Simulation summary

| Compound | Symmetry | Case | Method | Result |
|---|---|---|---|---|
| CoSn2 | I4/mcm | +1.6% biaxial strain in the (100) plane, other dimensions held | DFT (PBEsol) | density of states within about 0.2 eV of the Fermi energy 0.531 states/eV per atom; strain energy 7.756 meV per atom; direction-averaged in-plane stress σ_ip (positive for tension) 4.183 GPa |
| CsKTi2O12I2 | C2 | - | HSE06 hybrid DFT | average volume per atom 16.6 A^3/atom |